Compound & Symmetry & Case & Functional & Remark & ΔE$_f$ [eV/atom] \\
\hline
Pb$_3$Ag$_2$Zn$_2$P$_4$ (lead silver zinc phosphide) & P$\bar{3}$m1 & - & r²SCAN & - & -0.02 \\
Mg-Pt-Al compound Mg$_3$Pt$_4$Al & I4/mmm & - & PET-MAD-S 1.6 (machine-learned potential) & - & -0.99 \\
CsGdTe$_2$ (cesium gadolinium telluride) & P6$_3$/mmc & - & r²SCAN & - & -1.64 \\
MgH$_{12}$TeO$_9$ & R3 & - & PBEsol & - & -1.30 \\
YAgTe$_2$ (yttrium silver telluride) & P$\bar{3}$m1 & - & AM05 & - & -0.89 \\
In$_4$B$_2$N$_4$AsP & Cm & - & HSE06 & doubtful: it includes the strain energy of another functional's geometry & -0.11 \\
InCu$_2$Sb (indium copper antimonide) & P4/mmm & - & LDA & - & 0.32 \\
TaV3Ir2Co4 & Pmc21 & - & PBEsol & - & -0.30 \\
HfSi$_6$C$_7$ & Imm2 & - & AM05 & doubtful: it includes the strain energy of another functional's geometry & -0.14 \\
Fe8Al3 & R-3m & spins ferromagnetic & PBEsol & - & -0.21 \\
B$_5$N$_4$As & Imm2 & - & RPA@r2SCAN & - & -0.57 \\
Ti-Co-Al compound Ti$_4$CoAl$_3$ & Cm & - & PET-OMat-S (machine-learned potential) & - & -0.26 \\
MgZn$_4$S$_3$Se$_2$ & I$\bar{4}$m2 & - & PBEsol & - & -0.84 \\
Mg$_2$Zn$_3$S$_4$Te & R3m & - & WC & doubtful: it includes the strain energy of another functional's geometry & -0.87 \\
BSeS & P-1 & - & r2SCAN+D3(BJ) & - & -0.29 \\
Cr8N & P42/mnm & - & r²SCAN & - & 0.15 \\